Computed values

the (001) Bi2NaO6Ru surface (P21/c, No. 14) (film thickness 8.0 Å) was studied in DFT (PBEsol) (remark: not the ground state), where its surface energy σ equals 0.76 J m⁻².

the (010) Hf3InTi surface (Cmcm, No. 63) (film thickness 11.3 Å) was studied in HSE06 hybrid DFT (remark: doubtful: it includes the strain energy of another functional's geometry), where its surface energy σ equals 1.46 J m⁻².

the (11-20) CoFe3Ni3 surface (R3m, No. 160) (film thickness 6.2 Å) was studied in DFT (PBEsol), where its surface energy σ equals 2.67 J m⁻².

Within r2SCAN meta-GGA, the (100) Cu2La2O5 surface (Pbam, No. 55) (film thickness 10.8 Å) is found to have a surface energy σ of 1.64 J m⁻².

the (0001) Al4Ir3 surface (R-3m, No. 166) (film thickness 6.7 Å) was studied in r²SCAN+rVV10+SOC, where its surface energy σ equals 1.95 J m⁻².

the (110) CdPd surface (P4/mmm, No. 123) (film thickness 8.5 Å) was studied in r2SCAN meta-GGA, where its surface energy σ equals 1.17 J m⁻².

Within HSE06 hybrid DFT, the (11-20) surface of LaFe2Si (R-3m) (4.0 Å film) (remark: doubtful: it includes the strain energy of another functional's geometry) is found to have a surface energy σ of 1.24 J m⁻².

the (100) Ag3Hf surface (P4/nmm, No. 129) (film thickness 6.4 Å) was studied in DFT (PBEsol), where its surface energy σ equals 1.52 J m⁻².

Within HISS, the (110) CuSc2Se surface (Cmcm, No. 63) (film thickness 10.8 Å) (remark: doubtful: it includes the strain energy of another functional's geometry) is found to have a surface energy σ of 1.34 J m⁻².

the (010) Sn2SrZn surface (P21/m, No. 11) (film thickness 6.8 Å) was studied in WC (remark: doubtful: the reference from which the result counts may be unsound), where its surface energy σ equals 0.73 J m⁻².

Within DFT-LDA, the (010) MgNiSi surface (Pnma, No. 62) (film thickness 9.9 Å) (remark: doubtful: it includes the strain energy of another functional's geometry) is found to have a surface energy σ of 1.63 J m⁻².

Within r2SCAN meta-GGA, the (001) In6NiRh5 surface (P2/m, No. 10) (film thickness 6.8 Å) is found to have a surface energy σ of 1.17 J m⁻².

the (110) Pt2Ta surface (I4/mmm, No. 139) (film thickness 11.9 Å) was studied in rMS-RPBEl (remark: doubtful: it includes the strain energy of another functional's geometry), where its surface energy σ equals 1.85 J m⁻².

the (110) AsW surface (I41md, No. 109) (film thickness 7.1 Å) was studied in r²SCAN+rVV10 (remark: doubtful: it includes the strain energy of another functional's geometry), where its surface energy σ equals 1.68 J m⁻².

Within PET-OMat-S (machine-learned potential), the (010) CoMoNi2Si5 surface (Imm2, No. 44) (film thickness 3.8 Å) is found to have a surface energy σ of 1.51 J m⁻².

The (11-20) surface plane of KBrF6 (potassium hexafluorobromate) (R-3m, No. 166) (film thickness 11.5 Å) was studied in r²SCAN+rVV10, where its surface energy σ equals 0.18 J m⁻².

The (11-20) surface of Ca4Ag2ZnGa (R-3m) (12.8 Å film) was studied in WC (remark: doubtful: it includes the strain energy of another functional's geometry), where its surface energy σ equals 0.87 J m⁻².

Within DFT (PBEsol), the (010) surface of TiIr5 (Cmmm) (11.6 Å film) is found to have a surface energy σ of 3.02 J m⁻².

the (11-20) AlCoCu5 surface (R3m, No. 160) (film thickness 6.4 Å) was studied in MACE-MPA-0 (machine-learned potential), where its surface energy σ equals 1.42 J m⁻².

The (010) surface of Sc4FeBi (C2/c) (12.4 Å film) was studied in DFT (PBEsol), where its surface energy σ equals 0.73 J m⁻².

the (11-20) AgBPdPt surface (R3m, No. 160) (film thickness 9.2 Å) was studied in r²SCAN+SOC (remark: doubtful: it includes the strain energy of another functional's geometry), where its surface energy σ equals 1.45 J m⁻².

Within PET-OMat-S (machine-learned potential), the (100) Ni7Pd3 surface (C2/m, No. 12) (film thickness 19.1 Å) is found to have a surface energy σ of 1.95 J m⁻².

the (101) NiPtTa4 surface (P4/mcc, No. 124) (film thickness 3.9 Å) was studied in PET-OMat-S (machine-learned potential), where its surface energy σ equals 2.46 J m⁻².

the (100) CdHg2O6Se surface (P-1, No. 2) (film thickness 11.9 Å) was studied in DFT (PBEsol), where its surface energy σ equals 0.64 J m⁻².

Within r2SCAN meta-GGA, the (010) FeNb8 surface (Fmmm, No. 69) (film thickness 4.8 Å) is found to have a surface energy σ of 2.49 J m⁻².

Within DFT (PBEsol), the (100) surface of InGa5N6 (C2) (4.9 Å film) is found to have a surface energy σ of 1.89 J m⁻².

Within r²SCAN+D3(BJ)-ATM, the (110) Mg2N2Zn surface (I4/mmm, No. 139) (film thickness 11.1 Å) is found to have a surface energy σ of 0.89 J m⁻².

Within MACE-MPA-0 (machine-learned potential), the (101) Cr2MoW3 surface (P4/mmm, No. 123) (film thickness 8.7 Å) is found to have a surface energy σ of 3.46 J m⁻².

The (100) surface of BaMgAg (P4/nmm) (11.7 Å film) was studied in r²SCAN+SOC, where its surface energy σ equals 0.55 J m⁻².

Within AM05, the (100) Pb5S4Se surface (I4/m, No. 87) (film thickness 9.4 Å) (remark: doubtful: it includes the strain energy of another functional's geometry) is found to have a surface energy σ of 0.32 J m⁻².

Within AM05, the (10-10) surface plane of Zr2Si (dizirconium silicide) (P-62m, No. 189) (film thickness 19.0 Å) (remark: doubtful: it includes the strain energy of another functional's geometry) is found to have a surface energy σ of 2.18 J m⁻².

Within SOGGA, the (010) surface of Hf2ZrIn3 (Cmmm) (13.1 Å film) (remark: doubtful: it includes the strain energy of another functional's geometry) is found to have a surface energy σ of 1.60 J m⁻².